At the RPBE//rev-vdW-DF2 level, the reaction 1/2 [RhCl(PF3)2]2(g) + 1/2 H2O(g) → Rh(s) + 2 PF3(g) + 1/4 O2(g) + HCl(g) (remark: this method missed its lab check, putting depositions too far uphill) shows a reaction free energy ΔG(T = 300 °C, pi = 1 bar for each gas) of -0.17 eV.
At the r2SCAN+rVV10//rev-vdW-DF2 level, the reaction RuCp2(g) + 5 N2H4(g) → Ru(s) + 10 HCN(g) + 10 H2(g) (remark: this method missed its lab check, putting depositions too far uphill) shows a reaction free energy ΔG(T = 200 °C, pi = 1 bar for each gas) of -0.17 eV.